First-principles data

Compound  Space group  Theory  Energy of mixing from In3GaTe2Se2 and Al3GaTe2Se2 in the R3m structure [meV/atom]
AlIn5Ga2Te4Se4  Pm  rev-vdW-DF2  -2.999